Computed values

V2Rh (Fd-3m, No. 227) was studied in r2SCAN, where its density equals 8.613 g/cm³, its mean distance to the nearest neighbour equals 2.546 Å, its lattice constant a equals 6.810 Å and its mean distance from the V site to its 6 nearest neighbours equals 2.408 Å.

Within r2SCAN, BaTlS6I (P-6m2) is found to have a density of 3.737 g/cm³, a mean distance to the nearest neighbour of 2.474 Å, a lattice constant a of 6.292 Å, a lattice constant c of 8.565 Å and a mean distance from the S site to its first shell of neighbours of 1.952 Å.

Within r2SCAN, YTeH (P6_3/mmc, No. 194) is found to have a density of 6.098 g/cm³, a mean distance to the nearest neighbour of 2.587 Å, a lattice constant a of 3.993 Å, a lattice constant c of 8.580 Å and a mean distance from the Te site to its 12 nearest neighbours of 3.149 Å.

Within PBEsol, BiGaF6 (R-3, No. 148) (remark: doubtful) is found to have a density of 5.331 g/cm³ and a lattice constant a of 5.419 Å.